Computed values

Calculations on thermal-mode ALD Ru on Ru(0001) (precursor: Ru(CH2C(CH3)C(CH3)CH2)(CO)₃, co-reactant: H₂) (doses: 10 Pa for 2 s then 100 Pa for 10 s, with 5 s purges, dmbd: 2,3-dimethylbutadiene) with a mean-field microkinetic model on rev-vdW-DF2 (worse than guessing on published processes) (remark: this model missed its lab check; the model has no sink for the precursor's carbon, so any that stays limits growth; self-limited growth, with solid C favoured) yield a net Ru deposition per ALD cycle at 300 °C of 1.3 atoms/nm² and a net Ru deposition per ALD cycle at 400 °C of 2.0 atoms/nm². Calculations on thermal ALD of RuSi on Ru/Si-terminated CsCl-type RuSi(110) from RuCl4, then SiH3Cl (doses: 10 Pa for 2 s then 100 Pa for 10 s, with 5 s purges) with a mean-field microkinetic model on r2SCAN+rVV10//rev-vdW-DF2 (worse than guessing on published processes) (remark: this model missed its lab check; growth from the precursor alone may be false; some by-products' volatility is assumed; the precursor may be bound too weakly, as this method favours another spin; self-limited growth, off the film's composition) yield a net Ru deposition per ALD cycle at 100 °C of 1.4 atoms/nm², a net Si deposition per ALD cycle at 100 °C of 2.1 atoms/nm², a net Ru deposition per ALD cycle at 200 °C of 7.7 atoms/nm² and a net Si deposition per ALD cycle at 200 °C of 12 atoms/nm².